formula & system & method & minimum Ti–W distance [Å] & deformation energy of the sheet [eV] \\
\hline
one Ti atom on free-standing monolayer 1H-WSe2 with O in place of one Se of the upper face & at the transition state for passing through & r2SCAN+rVV10 & 2.48 & 6.31 \\
one Ti atom on suspended single-layer 1H-WS2 with one O substituting for S on the upper side & transition-state structure for through-plane migration across the sheet & r2SCAN+rVV10 & 2.44 & 7.62 \\